Calculated properties

| compound | symmetry | system | functional | remark | result |
|---|---|---|---|---|---|
| Ir1 Ru1 | P-6m2 | - | SCAN | - | density of states N(E) averaged over approximately E_F ± 0.2 eV 0.790 states/eV per atom; mean magnitude of the group velocity on the Fermi surface 6.012 10⁵ m/s |
| Al2 N1 P1 | R-3m | -0.75% uniaxial strain along [1-100] | AM05 | - | density of states N(E) averaged over approximately E_F ± 0.2 eV 0.207 states/eV per atom; mean magnitude of the group velocity on the Fermi surface 8.217 10⁵ m/s |
| Al1 Bi2 Ir1 O6 | P4/mmm | - | PBEsol | - | density of states N(E) averaged over approximately E_F ± 0.2 eV 0.269 states/eV per atom |
| Ba2 O6 Ru1 Ti1 | Fm-3m | - | r2SCAN | - | density of states N(E) averaged over approximately E_F ± 0.2 eV 0.222 states/eV per atom; electron spin polarization in an energy window around E_F -100 %; largest atomic spin magnetic moment 1.170 μB |
| C3 N1 Ti4 | Pm-3m | - | LDA | - | density of states N(E) averaged over approximately E_F ± 0.2 eV 0.224 states/eV per atom |
| Al3 Ir1 Nb1 Ru4 Ti1 | Amm2 | -2.25% biaxial strain in the (100) plane | PBEsol | doubtful | density of states N(E) averaged over approximately E_F ± 0.2 eV 0.394 states/eV per atom |
| ordered Ti2In0.5Al0.5O | P-6m2 | +0.8% biaxial strain in the (10-10) plane | PBE | - | density of states N(E) averaged over approximately E_F ± 0.2 eV 0.670 states/eV per atom; strain energy E_s 1.439 meV/atom; ⟨σ_∥⟩ (tension positive) 2.229 GPa |
| ordered Nb0.5Ta0.5S2 | R3m | at 1.5 GPa | PBE+D3(BJ) | - | density of states N(E) averaged over approximately E_F ± 0.2 eV 0.785 states/eV per atom |
| N4 Nb3 Zr1 | R-3m | at 6 GPa | PBEsol | doubtful | density of states N(E) averaged over approximately E_F ± 0.2 eV 0.445 states/eV per atom |
| ZrSi2 | Cmcm | +1.2% biaxial strain in the (001) plane | PBE | - | density of states N(E) averaged over approximately E_F ± 0.2 eV 0.252 states/eV per atom; strain energy E_s 3.724 meV/atom; ⟨σ_∥⟩ (tension positive) 2.864 GPa |
| C1 Si7 | Cm | - | PBE+SOC | - | density of states N(E) averaged over approximately E_F ± 0.2 eV 0.058 states/eV per atom |
| S5 V2 | I4/mmm | - | PBEsol | - | density of states N(E) averaged over approximately E_F ± 0.2 eV 0.672 states/eV per atom |
| calcite-type VBO3 | - | -0.5% biaxial strain in the (0001) plane | PBE | - | density of states N(E) averaged over approximately E_F ± 0.2 eV 0.425 states/eV per atom; electron spin polarization in an energy window around E_F 100 %; largest atomic spin magnetic moment 1.590 μB; strain energy E_s 0.585 meV/atom; ⟨σ_∥⟩ (tension positive) -2.003 GPa |
| Sr2ZrRuO6 | P4/mmm | at 2 GPa | RPBE | doubtful | density of states N(E) averaged over approximately E_F ± 0.2 eV 0.275 states/eV per atom; largest atomic spin magnetic moment 1.343 μB |
| Bi2 Ca1 Pb1 | P4/mmm | - | BLYP | - | density of states N(E) averaged over approximately E_F ± 0.2 eV 0.607 states/eV per atom; elastic constant C11 39.93 GPa; elastic constant C12 32.25 GPa; elastic constant C13 30.06 GPa; elastic constant C33 48.79 GPa; elastic constant C44 9.96 GPa |
| Cu1 S1 | P4_2/mmc | - | PBE | - | density of states N(E) averaged over approximately E_F ± 0.2 eV 0.388 states/eV per atom; mean magnitude of the group velocity on the Fermi surface 6.265 10⁵ m/s |
| Si2 Ta1 Ti1 | Cmmm | +1.6% biaxial strain in the (010) plane | PBEsol | - | density of states N(E) averaged over approximately E_F ± 0.2 eV 0.524 states/eV per atom |
| Nb1 O4 Zr1 | P4/mmm | +3.38% shear strain between [110] and [001] | PBEsol | - | density of states N(E) averaged over approximately E_F ± 0.2 eV 0.719 states/eV per atom; strain energy E_s 2.354 meV/atom; shear component of the stress tensor 2.150 GPa |
| C3 Ta1 Zr2 | P-3m1 | - | PBE | - | density of states N(E) averaged over approximately E_F ± 0.2 eV 0.254 states/eV per atom; direction-averaged Drude plasma frequency 5.014 eV; Drude ħω_p (ab-plane component) 4.970 eV; c-axis Drude plasma frequency 5.102 eV; product of resistivity and electron mean free path, averaged over directions 13.45 10⁻¹⁶ Ω m²; basal-plane ρλ 13.68 10⁻¹⁶ Ω m² |
| Bi2RuFeO6 | R3 | +2.4% uniaxial strain along [0001] | PBEsol | - | density of states N(E) averaged over approximately E_F ± 0.2 eV 0.686 states/eV per atom; electron spin polarization in an energy window around E_F 24.95 %; largest atomic spin magnetic moment 3.613 μB; strain energy E_s 0.966 meV/atom; uniaxial stress (+ tensile, − compressive) 1.361 GPa |
| La1 Os3 Pb2 | P6/mmm | - | RPBE | - | density of states N(E) averaged over approximately E_F ± 0.2 eV 1.240 states/eV per atom; electron spin polarization in an energy window around E_F -6.33 %; largest atomic spin magnetic moment 0.198 μB |
| tetra-auricupride (AuCu) | - | -1% biaxial strain in the (001) plane | PBE+SOC | - | density of states N(E) averaged over approximately E_F ± 0.2 eV 0.269 states/eV per atom |
| C1 Si3 | P-4m2 | +1.5% shear strain between [100] and [001] | PBE | - | density of states N(E) averaged over approximately E_F ± 0.2 eV 0.113 states/eV per atom; strain energy E_s 1.155 meV/atom; shear component of the stress tensor 1.627 GPa |
| Nb1 Se5 Ta1 | Pm | - | TPSS | - | density of states N(E) averaged over approximately E_F ± 0.2 eV 0.606 states/eV per atom |
| Pb2InN | Cmcm | - | PBE | - | density of states N(E) averaged over approximately E_F ± 0.2 eV 0.429 states/eV per atom |
| Au2 Cu2 In3 Sn1 | Pmm2 | +1% biaxial strain in the (001) plane, other dimensions held | optB88-vdW | - | density of states N(E) averaged over approximately E_F ± 0.2 eV 0.340 states/eV per atom |
| H1 Ta1 V1 | Cm | - | rSCAN | - | density of states N(E) averaged over approximately E_F ± 0.2 eV 0.600 states/eV per atom; mean magnitude of the group velocity on the Fermi surface 4.580 10⁵ m/s |
| beta-Sn | I41/amd | +2% biaxial strain in the (001) plane, other dimensions held | PBE | - | density of states N(E) averaged over approximately E_F ± 0.2 eV 0.492 states/eV per atom; mean magnitude of the group velocity on the Fermi surface 12.55 10⁵ m/s |
| Mo2 P4 Ta1 W1 | Amm2 | -1% biaxial strain in the (001) plane | r2SCAN | - | density of states N(E) averaged over approximately E_F ± 0.2 eV 0.450 states/eV per atom; strain energy E_s 4.511 meV/atom; ⟨σ_∥⟩ (tension positive) -4.810 GPa |
| FeAu2Cu | C2/m | at 3 GPa | revPBE | - | density of states N(E) averaged over approximately E_F ± 0.2 eV 0.683 states/eV per atom; electron spin polarization in an energy window around E_F -62.09 %; largest atomic spin magnetic moment 2.897 μB |
| Zr3Mo3GaSn | R3 | +0.75% uniaxial strain along [1-100] | LDA | - | density of states N(E) averaged over approximately E_F ± 0.2 eV 1.081 states/eV per atom; strain energy E_s -0.064 meV/atom; uniaxial stress (+ tensile, − compressive) 0.772 GPa |
| Co1 Ga5 Y1 | P4/mmm | - | BLYP | - | density of states N(E) averaged over approximately E_F ± 0.2 eV 0.315 states/eV per atom |